Q: What does PBEsol give for GeSi4 [R3m]?
A: The mean electron effective mass is 0.27 m_e.

Task: estimate the PET-OMat-S (machine-learned potential) result for MnCoF4 [Cmmm].
Answer: shear modulus (Hill average) 28.72 GPa and Young's modulus (Hill average) 77.93 GPa